Calculated properties

compound	system	method	remark	result
the aqueous cleavage of the Ti-O bond of Ti(OH)3-OTi(OH)3 (a cluster model of TiO2) by H2O2 (keeping its O-O bond)	3 further explicit waters, etchant at 1 mol/L, a path on which the metal first binds the new group	PBE0-D3(BJ)/SMD//B3LYP-D4	this method missed its lab check; the change with temperature is unreliable; the metal has fewer neighbors than in many solids, so may react far more easily than its film; the metal may hold too few waters; ωB97M-V's barriers on metals are below measured ones; forms with a further bridge, which can be much lower, were left out	log10 of the pseudo-first-order Eyring rate constant per bond in s⁻¹ at 80 °C and 1 mol/L etchant 3.6
Ti-N bond-breaking reaction in wet etching of an oxidized titanium nitride surface (modeled as the cluster Ti(OH)₃-NH₂) by aqueous HCl	with 3 extra waters treated explicitly, 1 mol L⁻¹ preassembled etchant, metal first coordinates the incoming group	PBE0-D3(BJ)/SMD//B3LYP-D4	this method missed its lab check; the change with temperature is unreliable; a lower path may exist; the metal has fewer neighbors than in many solids, so may react far more easily than its film; the metal may hold too few waters; ωB97M-V's barriers on metals are below measured ones	log10 of the reaction rate per bond in 1/s from the Eyring equation at 80 °C with the preassociated etchant complex at 1 M -2.2
rupture of the Ge–H bond in Ge(GeH₃)₂F-H (a cluster representing germanium) on reaction with OH⁻ in aqueous medium	explicit solvation by 3 further H2O, 1 mol dm⁻³ etchant, by an associative mechanism	LC-ωPBE-D3(BJ)/SMD//B3LYP-D4	this method missed its lab check; the change with temperature is unreliable; rough, as its top isn't a saddle; ωB97M-V's barriers for Ge and SiGe are far above those from measured etch rates	log10 of the pseudo-first-order Eyring rate constant per bond in s⁻¹ at 80 °C and 1 mol/L etchant -4.0
SiH₂-Si + HF reaction in water (Si–Si cleavage, (100)-like edge of the H-capped Si10 cage)	adduct-free direct pathway, 1 M etchant, 3 added explicit waters	PBE0-D3(BJ)/SMD//B3LYP-D4	this method missed its lab check; the change with temperature is unreliable	log10 of the pseudo-first-order Eyring rate constant per bond in s⁻¹ at 80 °C and 1 mol/L etchant -5.4
breaking of the Ge-Si bond in a cluster model of SiGe, GeH₂(OH)-SiH₃, on reaction with F⁻ in the aqueous phase	explicit solvation by 3 further H2O, 1 mol dm⁻³ etchant, by an associative mechanism	DLPNO-CCSD(T)/CBS//B3LYP-D4 plus ωB97M-V/SMD solvation	this method missed its lab check; the change with temperature is unreliable; ωB97M-V's barriers for Ge and SiGe are far above those from measured etch rates	log10 of the pseudo-first-order Eyring rate constant per bond in s⁻¹ at 80 °C and 1 mol/L etchant -12.1
aqueous cleavage of the B-O bond of B(OH)2-OSi(OH)3 (a cluster model of borosilicate glass) by HF with acetic acid	associative reaction path, 1 M etchant as a preformed complex, 3 added explicit waters	r²SCAN-D4/SMD//B3LYP-D4	this method missed its lab check; the change with temperature is unreliable	log10 of the reaction rate per bond in 1/s from the Eyring equation at 80 °C with the preassociated etchant complex at 1 M 6.4
ethylenediamine-promoted hydrolytic cleavage of the Si–N bond of Si(NH₂)₂(OH)-NHSiH₃ (a cluster representing silicon nitride) in water	explicit solvation by 3 further H2O, 1 mol dm⁻³ etchant, by an associative mechanism	r²SCAN-D4/SMD//B3LYP-D4	this method missed its lab check; the change with temperature is unreliable; ωB97M-V's Si-N barriers are far below those from measured etch rates	log10 of the pseudo-first-order Eyring rate constant per bond in s⁻¹ at 80 °C and 1 mol/L etchant 4.0
the aqueous cleavage of the Si-Si bond of Si(BH3⁻)(SiH3)(OH)-SiH3 (a cluster model of silicon with boron) by HF	3 further explicit waters, etchant at 1 mol/L, direct path with no adduct	r²SCAN-D4/SMD//B3LYP-D4	this method missed its lab check; the change with temperature is unreliable	log10 of the pseudo-first-order Eyring rate constant per bond in s⁻¹ at 80 °C and 1 mol/L etchant -3.4
wet-etch step in which HF and H₃O⁺ in water jointly break the Si-O bond of the SiO₂ cluster model Si(OSiH₃)₂(OCH₃)-OSiH₃	associative reaction path, 1 M etchant as a preformed complex, 3 added explicit waters	ωB97M-V/C-PCM//B3LYP-D4	this method missed its lab check; the change with temperature is unreliable	log10 of the reaction rate per bond in 1/s from the Eyring equation at 80 °C with the preassociated etchant complex at 1 M 2.1
the aqueous oxidation of the Si-H bond of Si(OH)-H on an edge of a ten-atom cage cut from silicon and capped with H, as on a (100) face (a cluster model of silicon) by peracetic acid	3 further explicit waters, etchant at 1 mol/L, multistep oxidation	r²SCAN-D4/SMD//B3LYP-D4	this method missed its lab check; the change with temperature is unreliable	log10 of the pseudo-first-order Eyring rate constant per bond in s⁻¹ at 80 °C and 1 mol/L etchant 2.9
the aqueous cleavage of the Ge-H bond of Ge(SiH3)F2-H (a cluster model of SiGe) by OH⁻	3 further explicit waters, etchant at 1 mol/L, associative path	DLPNO-CCSD(T)/CBS//B3LYP-D4 plus ωB97M-V/SMD solvation	this method missed its lab check; the change with temperature is unreliable; rough, as its top isn't a saddle; ωB97M-V's barriers for Ge and SiGe are far above those from measured etch rates	log10 of the pseudo-first-order Eyring rate constant per bond in s⁻¹ at 80 °C and 1 mol/L etchant -7.0
aqueous cleavage of the Si-Sb bond of SiH2(OH)-SbH2 (a cluster model of antimony-doped silicon) by HF2⁻	explicit solvation by 3 further H2O, 1 mol dm⁻³ etchant, by an associative mechanism	DLPNO-CCSD(T)/CBS//B3LYP-D4 plus ωB97M-V/SMD solvation	this method missed its lab check; the change with temperature is unreliable; the vibrations don't confirm a saddle	log10 of the pseudo-first-order Eyring rate constant per bond in s⁻¹ at 80 °C and 1 mol/L etchant 3.3
the aqueous cleavage of the Ge-O bond of GeF3-OGe(OH)3 (a cluster model of GeO2) by HF	3 further explicit waters, etchant at 1 mol/L, associative path	ωB97M-V/C-PCM//B3LYP-D4	this method missed its lab check; the change with temperature is unreliable	log10 of the pseudo-first-order Eyring rate constant per bond in s⁻¹ at 80 °C and 1 mol/L etchant 7.5
aqueous Si(OH)₃-OSiH₃ + H₃PO₄ reaction (Si–O cleavage, SiO₂ cluster model)	explicit solvation by 3 further H2O, 1 mol dm⁻³ etchant, by an associative mechanism	r²SCAN-D4/SMD//B3LYP-D4	this method missed its lab check; the change with temperature is unreliable	log10 of the pseudo-first-order Eyring rate constant per bond in s⁻¹ at 80 °C and 1 mol/L etchant 1.4; log10 of the pseudo-first-order Eyring rate constant per bond in s⁻¹ at 160 °C and 1 mol/L etchant 1.5
reaction of H₃O⁺(aq) with the low-k SiOCH model cluster SiF₃-CH₃ that hydrolyzes the Si–C bond	1 further explicit water, etchant at 1 mol/L, associative path	r²SCAN-D4/SMD//B3LYP-D4	this method missed its lab check; the change with temperature is unreliable; with so few waters the separated reactants lie too high, so the etchant seems too reactive	log10 of the pseudo-first-order Eyring rate constant per bond in s⁻¹ at 80 °C and 1 mol/L etchant -16.6; log10 of the pseudo-first-order Eyring rate constant per bond in s⁻¹ at 160 °C and 1 mol/L etchant -12.6
the aqueous cleavage of the Si-O bond of Si(OH)3-OSn(OH)3 (a cluster model of a silicate of Sn) by HF with H3O⁺	3 further explicit waters, etchant at 1 mol/L, its parts already together, associative path	ωB97M-V/C-PCM//B3LYP-D4	this method missed its lab check; the change with temperature is unreliable; the metal has fewer neighbors than in many solids, so may react far more easily than its film; the metal may hold too few waters; forms with a further bridge, which can be much lower, were left out	log10 of the reaction rate per bond in 1/s from the Eyring equation at 80 °C with the preassociated etchant complex at 1 M 4.7
the aqueous cleavage of the Ga-N bond of [Ga(OH)3-NH2]⁻ (a cluster model of GaN in an alkali) by H3PO4	3 further explicit waters, etchant at 1 mol/L, a path on which the metal first binds the new group	r²SCAN-D4/SMD//B3LYP-D4	this method missed its lab check; the change with temperature is unreliable; the metal has fewer neighbors than in many solids, so may react far more easily than its film; the metal may hold too few waters; ωB97M-V's barriers on metals are below measured ones	log10 of the pseudo-first-order Eyring rate constant per bond in s⁻¹ at 80 °C and 1 mol/L etchant 8.0; log10 of the pseudo-first-order Eyring rate constant per bond in s⁻¹ at 160 °C and 1 mol/L etchant 8.9
H₂O₂-mediated Mo–O bond scission in the MoO₃ model cluster MoO₂(OH)-OMoO₂OH in water without cleavage of the etchant's O–O bond	extra explicit waters: 3, etchant: 1 M, path: new group binds to the metal first	ωB97M-V/C-PCM//B3LYP-D4	this method missed its lab check; the change with temperature is unreliable; the metal has fewer neighbors than in many solids, so may react far more easily than its film; the metal may hold too few waters; ωB97M-V's barriers on metals are below measured ones; forms with a further bridge, which can be much lower, were left out	log10 of the pseudo-first-order Eyring rate constant per bond in s⁻¹ at 80 °C and 1 mol/L etchant 2.9
aqueous cleavage of the Sn-O bond of Sn(OH)3-OSn(OH)2CH3 (a cluster model of a tin-oxo resist) by H2O2 (keeping its O-O bond)	extra explicit waters: 3, etchant: 1 M, path: new group binds to the metal first	PBE0-D3(BJ)/SMD//B3LYP-D4	this method missed its lab check; the change with temperature is unreliable; rough, as its top isn't a saddle; the metal has fewer neighbors than in many solids, so may react far more easily than its film; the metal may hold too few waters; ωB97M-V's barriers on metals are below measured ones; forms with a further bridge, which can be much lower, were left out	log10 of the pseudo-first-order Eyring rate constant per bond in s⁻¹ at 80 °C and 1 mol/L etchant 6.5
hydrolytic Si–O bond scission by H₃O⁺ in aqueous acid for silicon oxynitride modeled as the Si(NH₂)(OH)₂-OSiH₃ cluster	explicit solvation by 3 further H2O, 1 mol dm⁻³ etchant, by an associative mechanism	PBE0-D3(BJ)/SMD//B3LYP-D4	this method missed its lab check; the change with temperature is unreliable; probably overstates the barrier, as another protonated group would leave first	log10 of the pseudo-first-order Eyring rate constant per bond in s⁻¹ at 80 °C and 1 mol/L etchant 7.3; log10 of the pseudo-first-order Eyring rate constant per bond in s⁻¹ at 160 °C and 1 mol/L etchant 6.5
Si–Si bond rupture in aqueous medium with F⁻ as the etching species (silicon represented by the cluster SiH₂(SiH₃)–SiH₃)	1 further explicit water, etchant at 1 mol/L, associative path	LC-ωPBE-D3(BJ)/SMD//B3LYP-D4	this method missed its lab check; the change with temperature is unreliable; rough, as its top isn't a saddle; with so few waters the separated reactants lie too high, so the etchant seems too reactive	log10 of the pseudo-first-order Eyring rate constant per bond in s⁻¹ at 80 °C and 1 mol/L etchant -0.4
the aqueous cleavage of the Si-Si bond of SiH2(OH)-SiH2OH (a cluster model of silicon) by F⁻	3 further explicit waters, etchant at 1 mol/L, associative path	r²SCAN-D4/SMD//B3LYP-D4	this method missed its lab check; the change with temperature is unreliable	log10 of the pseudo-first-order Eyring rate constant per bond in s⁻¹ at 80 °C and 1 mol/L etchant 1.9
the aqueous cleavage of the Si-O bond of Si(CH3)(OH)2-OH (a cluster model of a low-k organosilicate) by F⁻	3 further explicit waters, etchant at 1 mol/L, associative path	r²SCAN-D4/SMD//B3LYP-D4	this method missed its lab check; the change with temperature is unreliable	log10 of the pseudo-first-order Eyring rate constant per bond in s⁻¹ at 80 °C and 1 mol/L etchant 0.1
the aqueous cleavage of the Ge-O bond of Ge(OH)3-OGe(OH)3 (a cluster model of GeO2) by HF2⁻	3 further explicit waters, etchant at 1 mol/L, associative path	ωB97M-V/C-PCM//B3LYP-D4	this method missed its lab check; the change with temperature is unreliable	log10 of the pseudo-first-order Eyring rate constant per bond in s⁻¹ at 80 °C and 1 mol/L etchant 9.1